Calculated properties

With r2SCAN, we obtain for a (001)-oriented Ge6Nb2Ta surface (C222) (13.5 Å slab) a mean nearest-neighbor separation of 2.618 Å, a slab thickness d between the centres of the outermost atoms of 11.61 Å and a minimum interatomic distance of 2.565 Å.
With PBEsol, we obtain for a (100)-oriented CoFeGa surface (I4mm) (7.1 Å slab) a mean nearest-neighbor separation of 2.358 Å, a slab thickness d between the centres of the outermost atoms of 5.876 Å and a minimum interatomic distance of 2.262 Å.
Calculations on a sheet of Ti2STe3 (Pm) (1 layer) with r2SCAN+D3(BJ) yield a mean nearest-neighbor separation of 2.586 Å, a vertical height h between the lowest and highest atoms of 3.544 Å, a lattice parameter along the a axis of 3.659 Å and a b-axis length of 6.368 Å.
Calculations on a (110)-oriented BaBiHgNa surface (F-43m) (5.7 Å slab) with HSE06 yield a mean nearest-neighbor separation of 3.359 Å, a slab thickness d between the centres of the outermost atoms of 3.373 Å and a minimum interatomic distance of 3.242 Å.